Calculated properties

(11-20)-oriented MgSnAs2 surface (R3m), thickness t = 4.3 Å / GGA-PBE / IP 5.39 eV